Calculated properties

[PBEsol on HSE06 geometries] baddeleyite-type hafnia, substitutional Se impurity at the O site, defect charge +3, S = 1/2, O position (3 × Hf, d_avg = 2.08 Å), ~C1 point symmetry (remark: this charge is never the stable one): total hafnium spin population = 0.07 electrons, total oxygen spin population = 0.51 electrons, total selenium spin population = 0.42 electrons